Simulation summary

Q: What does hybrid DFT (HSE06) give for ZnSe (uniaxial strain ∥ [111]: -3%)?
A: The calculated smallest direct gap is 2.337 eV.
Experimentally, unstrained ZnSe (zincblende, F-43m) has a band gap of 2.71 eV (300 K).

Q: What does hybrid DFT (HSE06) give for trigonal Ca<sub>3</sub>Li<sub>2</sub>Zn<sub>2</sub>P<sub>4</sub> (P-3m1, No. 164)?
A: The calculated smallest direct gap is 1.554 eV, the hole mass (harmonic mean over directions) is 0.285 m_e, the shear modulus (Hill average) is 47.09 GPa, the Young's modulus (Hill average) is 112.4 GPa, the elastic constant C11 is 138.3 GPa and the elastic constant C12 is 30.53 GPa.